Calculated properties

Within rev-vdW-DF2, Mo(C6H6)2* → Mo(cyclo[CCHCHCHCHCH])(C6H6)* + H* on C6H6-precovered Mo(321) (1.2 C6H6/nm²) (slab area 1.67 × 10⁻¹⁴ cm² per cell) (remark: this method missed its lab check on clean surfaces' barriers; the clean surface was searched harder than the layer; DFT didn't follow the whole path) is found to have an energy of the transition state less that on the clean surface, both relative to the gas of 0.78 eV.